When Ti8C5 in R-3m (under uniaxial strain of +1.5% in the [0001] direction) is calculated with DFT (PBE), the mean transverse strain is -0.258 %.

When CoNi6Cu in P4/mmm (under uniaxial strain of -0.8% in the [001] direction) is calculated with DFT (PBEsol) (remark: doubtful), the mean transverse strain is 0.284 %.

When Pt2CuAl in P4/mmm (under uniaxial strain of +3% in the [110] direction) is calculated with DFT-LDA, the mean transverse strain is -0.998 %.

We ran DFT (PBE) on TaCo3 in R-3m (+3% uniaxial strain along [0001]) and found that its mean transverse strain is -0.653 %.

We ran DFT (PBEsol) on ScInAlN3 in I4mm (under uniaxial strain of +1% in the [110] direction) and found that its mean transverse strain is -0.273 %.

We ran DFT (PBEsol) on GeSb2Te4 in R-3m (-1% uniaxial strain along [1-100]) and found that its mean transverse strain is 0.360 %.

We ran DFT (PBEsol) on rutile-type CaBr2 (under uniaxial strain of +1% in the [110] direction) and found that its mean transverse strain is -0.196 %.

We ran DFT (PBEsol) on corundum-type In2O3 in R-3c (+3% uniaxial strain along [0001]) and found that its mean transverse strain is -0.779 %.